DFT results

Compound  Case  Functional  Remark  Voronoi spin population of the atom [electrons]  net s-electron spin within the atom's projector augmented-wave sphere [electrons]  p contribution to the site's PAW-sphere spin magnetisation [electrons]  d contribution to the site's PAW-sphere spin magnetisation [electrons]
c-Si  substitutional Pt impurity (Pt(Si)), charge -1, spin 1/2, about C1 symmetry, nucleus: Si with 4 Si at 2.35 to 2.38 Å, 3.76 Å from the atom with the most spin  hybrid DFT (HSE06)  not the lowest state that a search found; the ground state is unsure  0.026  0.003  0.009  0.001